DFT results

Measurements on ZrN (Fm-3m) at ambient pressure find a bulk modulus of 248 GPa. We ran CHGNet 0.3.0 (machine-learned potential) on rock-salt ZrN (Fm-3m) (at 10 GPa) and found that its bulk modulus K is 260 GPa.
We ran PBE on CdHgTe2 (P3m1) (-1.2% uniaxial strain along [1-100]) and found that its calculated band gap is 0.00 eV.